First-principles data

the Se_N substitutional at a three-Ga-backed N dangling-bond site near a Si3N4/polar-face Al0.25Ga0.75N interface (1.0 Å deep in Al0.25Ga0.75N, interface 2, N-face (000-1) Al0.25Ga0.75N/Si3N4) was studied in DFT-r2SCAN (remark: one site in one model; shallow levels aren't counted), where its equilibrium trap charge state with the Fermi level at Ev of Al0.25Ga0.75N equals 2 e and its q (EF at Al0.25Ga0.75N CBM) equals 0.00 e.
the Se_N substitutional at a three-Ga-backed N dangling-bond site near a SiO2/polar-face Al0.25Ga0.75N interface (1.1 Å deep in Al0.25Ga0.75N, interface 2, N-face (000-1) Al0.25Ga0.75N/SiO2) was studied in HISS (remark: one site in one model; shallow levels aren't counted; the defect moves or rebonds away from this site), where its equilibrium trap charge state with the Fermi level at Ev of Al0.25Ga0.75N equals 2 e and its q (EF at Al0.25Ga0.75N CBM) equals 0.00 e.